We ran r2SCAN on ordered Sr0.5Ca0.5CO3 (space group Pmc21) (at 300 K) and found that its frequency below which heat is carried (50%) is 65 cm-1 and its frequency below which heat is carried (90%) is 208 cm-1.
When ZnNi9O10 (space group P-1) (at 300 K) is calculated with r²SCAN+U, the frequency below which heat is carried (50%) is 82 cm-1 and the frequency below which heat is carried (90%) is 240 cm-1.